Calculated properties

When GaCrTeO6 (space group P4_2nm) is calculated with Boltzmann equation in r²SCAN+U (remark: without scattering by spins), the ratio of maximum to minimum directional lattice thermal conductivity at 300 K from the Boltzmann transport equation with r2SCAN+U is 1.13, the lowest directional κL at 300 K (r2SCAN+U, phonon BTE) is 25.79 W/m·K and the κl,avg at T = 300 K from r²SCAN+U is 26.9 W/m·K.